formula	space group	theory	remark	fraction of the bulk semilocal band gap retained at the surface [%]
CaGa2Sb2O7	R32, No. 155	derived from a search for surface states (r2SCAN)	-	100
GaV3O9	C2/c	derived from a search for surface states (r2SCAN)	a learned potential puts a cut that couldn't be used 0.09 J/m² lower	88
Ag2HgSiTe4	I-4, No. 82	derived from a search for surface states (r2SCAN+rVV10)	a learned potential puts a cut that couldn't be used 0.07 J/m² lower	100
ZnBe2Te3	Cc, No. 9	derived from a search for surface states (r2SCAN)	may differ on a face or cut of like energy	90
Cu2InBSe4	I-4, No. 82	derived from a search for surface states (r2SCAN)	-	100
magnesium indium telluride (MgIn2Te4)	I-4, No. 82	derived from a search for surface states (r2SCAN+rVV10)	may differ on a face or cut of like energy	70
Ca3CrN4	Pmn2_1, No. 31	derived from a search for surface states (r2SCAN)	may differ on a face or cut of like energy	67
MgCd2ZnSe4	I-4, No. 82	derived from a search for surface states (r2SCAN)	may differ on a face or cut of like energy	100